First-principles data

PET-OMAD-S (machine-learned potential) run on (11-20)-oriented rhombohedral V₃Ru₃Ga₂ surface [R3m, no. 160], t_film = 4.2 Å finished: surface energy = 2.21 J m-2
PBEsol+DMFT run on monoclinic CrTiTaC₃ [Cm, no. 8], substitutional Mn on the Cr site (site 2 of 2), 1 out of 4 finished: maximum instantaneous local moment of a d shell = 2.516 Bohr magnetons
DFT-HSE06 run on CaIrNi [C2/m], neutral Ni-on-Ir antisite, 36-atom cell finished: density of states N(E) averaged over approximately EF ± 0.4 eV = 0.472 states/eV per atom
DFT-r2SCAN run on Ti3Au5 [P4/mmm] finished: volume = 17.0 Å³ per atom
PBEsol+DMFT run on MnB2 [P6/mmm], Si substituting for Mn, 1 in 8 (remark: not the ground state) finished: largest long-lived d-shell local moment in the paramagnetic state = 1.892 Bohr magnetons, maximum instantaneous local moment of a d shell = 2.523 Bohr magnetons
DFT-r2SCAN run on (110)-oriented tetragonal Ba₂SrMg surface [P4mm, no. 99], t_film = 15.0 Å finished: density of states N(E) averaged over approximately EF ± 0.2 eV = 1.367 states/eV per atom
OFR2 run on cubic WCrFeAl [F-43m, no. 216] finished: density of states N(E) averaged over approximately EF ± 0.4 eV = 0.825 states/eV per atom, spin polarisation in the vicinity of the Fermi level = -64.19 %, highest spin moment of any atom = 0.796 Bohr magnetons
rMS-RPBEl run on (110)-oriented monoclinic Nb₂W₃Mo₆ surface [C2/m, no. 12], t_film = 8.8 Å finished: density of states N(E) averaged over approximately EF ± 0.2 eV = 0.820 states/eV per atom
DFT-PBEsol run on TiTaCr4 [F-43m], neutral Ti-on-Cr antisite, 24-atom cell finished: density of states N(E) averaged over approximately EF ± 0.4 eV = 0.654 states/eV per atom
MACE-MPA-0 (machine-learned potential) run on (110)-oriented orthorhombic CoNi₃Al₃ surface [Imm2, no. 44], t_film = 10.5 Å finished: surface energy = 1.31 J m-2
DFT-PBEsol run on α-quartz silica, substitutional Pd on the Si site, 1 out of 18 finished: calculated largest gap near EF = 3.361 eV, calculated energy gap between occupied and unoccupied states = 0.668 eV [experiment: undoped SiO2 (hexagonal, P3121): band gap = 8.9 eV (direct)]
PET-OMat-S (machine-learned potential) run on Rh3Pd [P4/mmm], (110) surface, 3.8 Å film finished: surface energy = 2.14 J m-2
PET-MAD-S 1.6 (machine-learned potential) run on tetragonal CsKTl₂Se₄ [I422, no. 97] finished: bulk elastic modulus = 21 GPa
vdW-DF run on cubic Pd₃Sb₂S₂ [I2₁3, no. 199] finished: density of states N(E) averaged over approximately EF ± 0.4 eV = 0.282 states/eV per atom
DFT (LDA) run on α-tantalum, Ni substitutional, 1 out of 32 (remark: doubtful) finished: density of states N(E) averaged over approximately EF ± 0.4 eV = 1.226 states/eV per atom
PBE0 run on triclinic Ag₂AlGaSTe₃ [P1, no. 1] finished: calculated Eg = 2.36 eV